A neutral Cd-on-Hg antisite in Cd3HgSe4 in Pm (under -1.2% of biaxial strain in the (100) plane ({0001} on the underlying hexagonal axes), 32-atom cell, from the pure elements) was studied in PET-MAD-S 1.6 (machine-learned potential), where its energy of formation equals -1.03 eV.
Within PBEsol, a neutral Sb vacancy defect in Hf3Pd4Bi2Sb2 (hafnium palladium bismuth antimonide) in Fmm2, No. 42 (supercell size: 33 atoms, reference: pure elements) is found to have an energy of formation of 4.33 eV.
A neutral Si vacancy defect in Zr2PdSi2 (zirconium palladium silicide) in Immm, No. 71 (supercell size: 35 atoms, reference: pure elements) was studied in PET-MAD-S 1.6 (machine-learned potential), where its energy of formation equals 2.88 eV.
A neutral As self-interstitial in Zr7As4 (zirconium arsenide) in P-1, No. 2 (44-atom supercell, Zr-rich conditions) was studied in HSE06 (remark: doubtful: it includes the strain energy of another functional's geometry), where its energy of formation equals 4.05 eV.
A neutral Si vacancy defect in Ti2PdSi2 (titanium palladium silicide) in P4/mbm, No. 127 (supercell size: 30 atoms, reference: pure elements) was studied in PBEsol, where its energy of formation equals 2.81 eV.
Neutral antisite Y on the In sublattice in Y3NiIn3Si2 (yttrium nickel indium silicide) in P31m, No. 157 (supercell size: 27 atoms, reference: pure elements) was studied in HSE06 (remark: doubtful: it includes the strain energy of another functional's geometry), where its energy of formation equals 0.04 eV.
Neutral antisite Ga on the In sublattice (next to 9 In and 2 Sn) in intermetallic In6GaSn2 in C2/m, No. 12 (supercell size: 27 atoms, reference: pure elements) was studied in PBEsol, where its energy of formation equals 0.15 eV.
Within HSE06, a neutral Al vacancy (10-fold site) in Ir2CuAl4 in R-3m (49-atom cell, from the pure elements) (remark: doubtful: it includes the strain energy of another functional's geometry) is found to have an energy of formation of 2.16 eV.
Within HSE06, a neutral Sc vacancy (site 4 of 6) in Sc6InAlN8 in Cm (32-atom cell, from the pure elements) (remark: doubtful: it includes the strain energy of another functional's geometry) is found to have an energy of formation of 11.08 eV.
Within PBEsol, a neutral As vacancy defect (site 1 of 2) in ordered YAs0.75Sb0.25 in Cmmm, No. 65 (supercell size: 32 atoms, reference: pure elements) is found to have an energy of formation of 3.48 eV.
Within r2SCAN, a neutral Bi vacancy defect in EuBi2O4Br in P4/mmm, No. 123 (supercell size: 32 atoms, reference: pure elements) (remark: doubtful: it includes the strain energy of another functional's geometry) is found to have an energy of formation of 6.59 eV.
Within HSE06, a neutral Sc vacancy defect in ScAuO3 (scandium gold oxide) in Cmmm, No. 65 (supercell size: 30 atoms, reference: pure elements) (remark: doubtful: it includes the strain energy of another functional's geometry) is found to have an energy of formation of 13.91 eV.
A neutral P vacancy defect in CaMnNiP2 (calcium manganese nickel phosphide) in I-4m2, No. 119 (supercell size: 25 atoms, reference: pure elements) was studied in PBEsol, where its energy of formation equals 3.31 eV.
A neutral Sb vacancy defect (site 1 of 2) in scandium monoantimonide (ScSb) in P63/mmc, No. 194 (32-atom supercell, Sb-rich conditions) was studied in r2SCAN+SOC (remark: doubtful: it includes the strain energy of another functional's geometry), where its energy of formation equals 3.53 eV.
Within HSE06, a neutral Cd self-interstitial in ordered CdS0.875Se0.125 in R3m, No. 160 (supercell size: 48 atoms, reference: pure elements) (remark: doubtful: it includes the strain energy of another functional's geometry) is found to have an energy of formation of 2.71 eV.
Within HSE06, a neutral H vacancy defect in a sheet of LiH2N (supercell size: 48 atoms, reference: pure elements) (remark: doubtful: it includes the strain energy of another functional's geometry) is found to have an energy of formation of 2.42 eV.
A neutral Si interstitial in Mg2Si in P-62m (54-atom cell, Mg-rich) was studied in PET-MAD-S 1.6 (machine-learned potential), where its energy of formation equals 0.32 eV.
Within HSE06, a neutral O vacancy (site 3 of 8) in NbTi3O8 in Cm (36-atom cell, from the pure elements) (remark: doubtful: it includes the strain energy of another functional's geometry) is found to have an energy of formation of 5.40 eV.
Within PBEsol, neutral antisite Ni on the Ag sublattice in intermetallic CoNi2AgAl4 in P4/mmm, No. 123 (supercell size: 32 atoms, reference: pure elements) is found to have an energy of formation of -1.09 eV.
Within PET-OMat-S (machine-learned potential), neutral antisite Cu on the Y sublattice in intermetallic YAgCuIn in F-43m, No. 216 (supercell size: 32 atoms, reference: pure elements) is found to have an energy of formation of 2.25 eV.
Neutral antisite Al on the Cu sublattice in intermetallic Ru2PtCuAl2 in Cmmm, No. 65 (supercell size: 24 atoms, reference: pure elements) was studied in rev-vdW-DF2 (remark: doubtful: it includes the strain energy of another functional's geometry), where its energy of formation equals -2.39 eV.
A neutral Zn vacancy defect (site 1 of 2) in Cd2HgZn2S5 (cadmium mercury zinc sulfide) in Cm, No. 8 (supercell size: 30 atoms, reference: pure elements) was studied in PBEsol, where its energy of formation equals 3.94 eV.
Within PET-OMat-S (machine-learned potential), a neutral Ni-on-Hf antisite (14-fold site) in HfPdNiAl in P-6m2 (32-atom cell, from the pure elements) is found to have an energy of formation of 2.30 eV.
Neutral H in an interstitial position in Zr3SeTe5 in P3m1, No. 156 (supercell size: 36 atoms, reference: pure elements) was studied in rVV10, where its energy of formation equals 0.72 eV.